Calculated properties

Task: estimate the r²SCAN+rVV10 result for C20H12N6O2 [P21/c, no. 14].
Answer: C 2p orbital occupancy per atom 2.6, VBM-referenced center of mass of the occupied C 2p partial DOS -4.89 eV, H 1s orbital occupancy per atom 0.7, VBM-referenced center of mass of the occupied H 1s partial DOS -5.77 eV, O 2p orbital occupancy per atom 4.0 and VBM-referenced center of mass of the occupied O 2p partial DOS -6.01 eV

Task: estimate the DFT (r2SCAN) result for Nb4GeC2P [P-6m2, no. 187].
Answer: Nb 4d orbital occupancy per atom 4.1, band center ε_4d − E_F of occupied Nb states -3.65 eV, Ge 4s orbital occupancy per atom 1.3, band center ε_4s − E_F of occupied Ge states -9.00 eV, Ge 4p orbital occupancy per atom 2.8 and band center ε_4p − E_F of occupied Ge states -3.12 eV

Q: What does DFT (r2SCAN) give for Ti3Mn [P4/mmm]?
A: The Ti 3d orbital occupancy per atom is 3.0, the band center ε_3d − E_F of occupied Ti states is -1.36 eV, the Mn 3d orbital occupancy per atom is 6.1 and the band center ε_3d − E_F of occupied Mn states is -1.39 eV.

Q: What does r²SCAN+rVV10 give for K3Po2 [C2/c, no. 15]?
A: The K 3p orbital occupancy per atom is 6.0, the band center ε_3p − E_F of occupied K states is -15.09 eV, the Po 6p orbital occupancy per atom is 5.0 and the band center ε_6p − E_F of occupied Po states is -1.96 eV.

Q: What does DFT (r2SCAN) give for Ca6Au3Ge5 [Cm, no. 8]?
A: The Au 5d orbital occupancy per atom is 9.7, the band center ε_5d − E_F of occupied Au states is -4.75 eV, the Ge 4s orbital occupancy per atom is 1.6, the band center ε_4s − E_F of occupied Ge states is -8.37 eV, the Ge 4p orbital occupancy per atom is 3.7 and the band center ε_4p − E_F of occupied Ge states is -2.30 eV.

Q: What does DFT (r2SCAN) give for V4C3As [P63/mmc, no. 194]?
A: The V 3d orbital occupancy per atom is 3.8, the band center ε_3d − E_F of occupied V states is -3.26 eV, the C 2p orbital occupancy per atom is 3.3, the band center ε_2p − E_F of occupied C states is -4.51 eV, the As 4s orbital occupancy per atom is 1.6 and the band center ε_4s − E_F of occupied As states is -12.02 eV.

Q: What does DFT (r2SCAN) give for ZrFe4B2 [P42/mnm, no. 136]?
A: The Zr 4d orbital occupancy per atom is 3.1, the band center ε_4d − E_F of occupied Zr states is -2.71 eV, the Fe 3d orbital occupancy per atom is 6.7, the band center ε_3d − E_F of occupied Fe states is -2.73 eV, the B 2p orbital occupancy per atom is 2.8 and the band center ε_2p − E_F of occupied B states is -3.73 eV.

Task: estimate the DFT (r2SCAN) result for YFeGa4 [P21/m, no. 11].
Answer: Ga 4p orbital occupancy per atom 2.1 and band center ε_4p − E_F of occupied Ga states -3.58 eV

Task: estimate the DFT (r2SCAN) result for Rb2Li2PbO4 [C2/m, no. 12].
Answer: Rb 4p orbital occupancy per atom 5.9, VBM-referenced center of mass of the occupied Rb 4p partial DOS -9.92 eV, Pb 6s orbital occupancy per atom 1.0, VBM-referenced center of mass of the occupied Pb 6s partial DOS -6.30 eV, Pb 6p orbital occupancy per atom 1.0 and VBM-referenced center of mass of the occupied Pb 6p partial DOS -2.60 eV

Task: estimate the DFT (r2SCAN) result for TiRhCuGa [F-43m, no. 216].
Answer: Ti 3d orbital occupancy per atom 2.8, band center ε_3d − E_F of occupied Ti states -2.28 eV, Rh 4d orbital occupancy per atom 8.4, band center ε_4d − E_F of occupied Rh states -3.04 eV, Cu 3d orbital occupancy per atom 9.7 and band center ε_3d − E_F of occupied Cu states -3.54 eV

Task: estimate the r²SCAN+rVV10 result for C10H12IN5O3 [P21, no. 4].
Answer: C 2p orbital occupancy per atom 2.5, VBM-referenced center of mass of the occupied C 2p partial DOS -5.52 eV, H 1s orbital occupancy per atom 0.6, VBM-referenced center of mass of the occupied H 1s partial DOS -5.93 eV, O 2p orbital occupancy per atom 4.7 and VBM-referenced center of mass of the occupied O 2p partial DOS -3.81 eV

Task: estimate the r²SCAN+rVV10 result for SrC18 [P-62m].
Answer: C 2p orbital occupancy per atom 2.9 and band center ε_2p − E_F of occupied C states -7.75 eV

Task: estimate the DFT (r2SCAN) result for Ca3Ga4Ge2 [P-62m, no. 189].
Answer: Ga 4s orbital occupancy per atom 1.2, band center ε_4s − E_F of occupied Ga states -6.26 eV, Ga 4p orbital occupancy per atom 2.3, band center ε_4p − E_F of occupied Ga states -3.47 eV, Ge 4s orbital occupancy per atom 1.5 and band center ε_4s − E_F of occupied Ge states -8.52 eV

Task: estimate the r²SCAN+rVV10 result for Tl2In3GaI6 [C2/m].
Answer: Ga 4s orbital occupancy per atom 2.0, VBM-referenced center of mass of the occupied Ga 4s partial DOS -4.07 eV, Ga 4p orbital occupancy per atom 1.0, I 5p orbital occupancy per atom 5.2 and VBM-referenced center of mass of the occupied I 5p partial DOS -2.57 eV

Task: estimate the r²SCAN+U result for KMnAs2O7 [P-1, no. 2].
Answer: K 3p orbital occupancy per atom 6.0, VBM-referenced center of mass of the occupied K 3p partial DOS -11.88 eV, Mn 3d orbital occupancy per atom 4.8, VBM-referenced center of mass of the occupied Mn 3d partial DOS -3.42 eV, As 4s orbital occupancy per atom 0.5 and VBM-referenced center of mass of the occupied As 4s partial DOS -9.37 eV

Q: What does DFT (r2SCAN) give for Ca4Ga2Si5 [P2/m, no. 10]?
A: The Ga 4s orbital occupancy per atom is 1.1, the band center ε_4s − E_F of occupied Ga states is -7.41 eV, the Ga 4p orbital occupancy per atom is 2.7, the band center ε_4p − E_F of occupied Ga states is -3.18 eV, the Si 3p orbital occupancy per atom is 3.3 and the band center ε_3p − E_F of occupied Si states is -2.76 eV.